With PET-OMat-S (machine-learned potential), we obtain for gallium nitride (+1.2% uniaxial strain along [11-20]) an energy relative to the unstrained cell of 1.635 meV/atom and a uniaxial stress, positive in tension of 3.591 GPa.

With DFT-HSE06, we obtain for orthorhombic CuIrSnS4 (space group Imma, no. 74) a computed band gap of 1.54 eV.

Calculations on orthorhombic InGaAl2Sb4 (space group Amm2, no. 38) with PET-MAD-S 1.6 (machine-learned potential) yield a bulk modulus of 47 GPa.

With DFT-PBEsol, we obtain for monoclinic La3Ni2Au2 (space group C2/m, no. 12) a mean distance from Ni to its 2 nearest neighbours of 2.365 Å.

Calculations on tetragonal Ba2Sr2Zn4Si3Ge (space group I4mm, no. 107) with DFT-r2SCAN (remark: without LO-TO splitting) yield a highest zone-center phonon of 260 cm⁻¹.

With MACE-MPA-0 (machine-learned potential), we obtain for TiAlO3 (space group R-3) (+1% biaxial strain in the (0001) plane, other dimensions held) an energy relative to the unstrained cell of 2.995 meV/atom and a mean in-plane stress, positive in tension of 4.835 GPa.

With MACE-MPA-0 (machine-learned potential), we obtain for tetragonal VNi8 (space group I4/mmm, no. 139) a lowest optical phonon at the zone centre (negative if imaginary) of 154.2 cm⁻¹.

With evGW0@r2SCAN, we obtain for orthorhombic silver telluride (space group Cmcm, no. 63) a computed band gap of 0.60 eV. In the lab, Ag2Te (P21/c) shows a band gap of 0.02 eV.

With DFT-PBEsol, we obtain for Mo3WO12 (space group Pm) (remark: doubtful: the cell and its end members may not have kept one structure) an energy of mixing from WO3 and MoO3 in the Pbcm structure of 2.069 meV/atom.

With mBEEF, we obtain for Sc3InO (space group Pm-3m) a density of states within about 0.2 eV of the Fermi level of 0.729 states/eV per atom.

Calculations on cubic Ti2TaCd (space group Fm-3m, no. 225) with MACE-MPA-0 (machine-learned potential) (remark: without LO-TO splitting) yield a highest zone-center phonon of 199 cm⁻¹.

With DFT-PBEsol, we obtain for TiIrPtNi (space group Pmmm) a volume of 13.4 Å³ per atom.

Calculations on tetragonal KCu2VO4 (space group I-42m, no. 121) with SevenNet-l3i5 (machine-learned potential) (remark: without LO-TO splitting) yield a highest zone-center phonon of 715 cm⁻¹.

Calculations on monoclinic BaSr2Zn3O6 (space group C2, no. 5) (at 4.5 GPa) with DFT-PBEsol yield a volume of 14.8 Å³ per atom.

Calculations on trigonal BaFeRuO6 (space group P312, no. 149) with DFT-r2SCAN yield a volume of 14.2 Å³ per atom.

Calculations on orthorhombic W3Al5 (space group Pmmm, no. 47) with DFT-PBEsol yield a volume of 15.0 Å³ per atom.

With DFT-PBEsol, we obtain for phenacite-type germanium nitride a lowest optical phonon at the zone centre (negative if imaginary) of 105.8 cm⁻¹.

Calculations on trigonal Ta2Mo (space group P-3m1, no. 164) with DFT-PBEsol yield a resistivity times mean free path, ρλ (in the basal plane) of 5.968 10⁻¹⁶ Ω m², a resistivity times mean free path, ρλ (along c) of 6.649 10⁻¹⁶ Ω m², a Poisson's ratio (Hill average) of 0.387, a longitudinal speed of sound in a polycrystal of 4.493 km/s, a transverse speed of sound in a polycrystal of 1.933 km/s and an elastic Debye temperature of 254.1 K.

With DFT-PBEsol, we obtain for orthorhombic KNaCuAs (space group Ama2, no. 40) (remark: doubtful) a static dielectric constant of 15.4.

Calculations on orthorhombic CsRbCaFI3 (space group Imm2, no. 44) with DFT-PBEsol yield a volume of 38.4 Å³ per atom.

Calculations on rhombohedral HgGeF6 (space group R-3m, no. 166) (on the lattice of HgHfF6) with DFT-r2SCAN (remark: doubtful: it relaxed to a cell whose proportions differ from the given one's by over 8%) yield a lowest optical phonon at the zone centre (negative if imaginary) of -93.33 cm⁻¹, a mean electronic relative permittivity of 2.211 and a long-wavelength refractive index (mean over directions) of 1.487.

With DFT-HSE06, we obtain for rhombohedral cesium hexachloroniobate(V) (space group R-3, no. 148) (at 2 GPa) a computed smallest direct gap of 3.480 eV.

With DFT (LDA), we obtain for tetragonal AgCuTlInTe4 (space group I-4, no. 82) a computed band gap of 0.00 eV.

With PET-MAD-S 1.6+D3(BJ) (machine-learned potential), we obtain for orthorhombic indium monosulfide (space group Pnnm, no. 58) (-0.8% biaxial strain in the (001) plane) an energy relative to the unstrained cell of 0.993 meV/atom and a mean in-plane stress, positive in tension of -0.849 GPa.